Computed values

crystal & space group & method & result \\
\hline
Mo3Mn3Ir3Si2Ge & Imm2 & MACE-MPA-0 (machine-learned potential) & Voigt–Reuss–Hill shear modulus 96.56 GPa; Young's modulus (Voigt–Reuss–Hill average) 256.0 GPa; highest zone-center phonon frequency of the computed cell 305.2 1/cm; energy of mixing ΔE_mix (reference states: MoMnIrSi and MoMnIrGe, both in space group F-43m) 4.299 meV/atom; ν_VRH 0.326; polycrystalline longitudinal sound velocity 5.649 km/s \\
ordered Hg0.5Cd0.5Se0.75Te0.25 & Pm & Stillinger-Weber (force field) & Voigt–Reuss–Hill shear modulus 21.73 GPa; Young's modulus (Voigt–Reuss–Hill average) 56.84 GPa; ν_VRH 0.308; polycrystalline longitudinal sound velocity 3.343 km/s; transverse sound velocity v_t of the polycrystalline aggregate 1.762 km/s; elastic Debye temperature θ_D 190.1 K \\
BCdMg2N3 & P63/mmc & SevenNet-0 (machine-learned potential) & Voigt–Reuss–Hill shear modulus 27.58 GPa; Young's modulus (Voigt–Reuss–Hill average) 74.87 GPa; C11 125.8 GPa; C12 82.80 GPa; C13 45.04 GPa; C33 190.9 GPa \\
AlAs2B4P3 & R3m & PET-MAD-S 1.6 (machine-learned potential) & Voigt–Reuss–Hill shear modulus 100.6 GPa; Young's modulus (Voigt–Reuss–Hill average) 236.6 GPa; C11 259.7 GPa; C12 42.63 GPa; C13 44.53 GPa; C33 319.3 GPa \\